Q: What does r2SCANh give for Ca11HfC24 (C2/m)?
A: The volume is 15.6 Å³ per atom.